NbLiF6 [R-3] | HSE06 | calculated minimum direct energy gap 7.66 eV | calculated electronic band gap Eg with SOC included 7.59 eV
CoFe2 [P-3m1] | r2SCAN | bulk modulus 197 GPa
Ti13C12Bi [P3m1] | r2SCAN | atomic volume 11.0 Å3/atom
SrBaC3 [P21/m] | r2SCAN+rVV10 | net magnetic moment μ 0.00 μB/atom